formula  space group  case  theory  remark  result  observed
PbMg₂SeTe₂  No. 8  -  DFT-PBEsol  -  conduction-band effective mass 0.52 m0  -
NaMg₄Sc  No. 216  +2.4% axial strain along [111] at fixed cross-section  DFT-PBE  -  density of states within about 0.2 eV of the Fermi energy 0.800 states/eV per atom  -
α-quartz SiO₂  No. 154  -1.5% (0001) biaxial strain  HSE06@PBE  -  calculated bandgap 7.6 eV  unstrained SiO2 (quartz, P3121): band gap 9.0 eV (approximate)
SnAl  No. 194  -  MACE-MPA-0 (machine-learned potential)  -  formation energy from the elements 0.2 eV per atom  -
double perovskite Ba₂NiMoO₆  No. 225  -  DFT-r2SCAN  not the ground state  net spin moment 0.2 μB/atom  -
HfSi3C3Sn  P3m1  -  rev-vdW-DF2  -  formation energy from the elements 0.2 eV per atom  -
In₂GeSiO₇  No. 8  -  DFT-r2SCAN  -  cell volume per atom 12 Å^3/atom  -
BaSrHf₂O₆  No. 123  -  DFT-PBE  doubtful: it includes the strain energy of another functional's geometry  formation energy from the elements -3.4 eV per atom  -